Formula	Symmetry	Functional	net magnetization [μB per atom]
Bi$_{4}$CoCuO$_{8}$	#103	r²SCAN+U	0.14
Zn$_{2}$P$_{2}$S$_{6}$ (zinc hexathiohypodiphosphate)	#2	r2SCAN meta-GGA	0.00
CsCl-type thallium monochloride	-	r²SCAN+rVV10	0.00
HfN$_{2}$Zn	#156	GGA-PBEsol	0.00
K$_{2}$HgBr$_{4}$ (potassium tetrabromomercurate(II))	#11	r²SCAN+rVV10	0.00
Ca$_{3}$Ga$_{2}$P$_{4}$	#58	r2SCAN meta-GGA	0.00
Ba$_{2}$RaSb$_{2}$	#164	r²SCAN+rVV10	0.00
CoLa$_{6}$Si$_{3}$	#71	r2SCAN meta-GGA	0.00
Be$_{3}$Cu$_{2}$Se$_{4}$	#115	r2SCAN meta-GGA	0.00
IrCsS₂	R3̄m, rhombohedral	r²SCAN+rVV10	0.00
In$_{9}$Sc	#12	r2SCAN meta-GGA	0.00
La$_{2}$Nb$_{2}$O$_{9}$Sr	#155	r2SCAN meta-GGA	0.00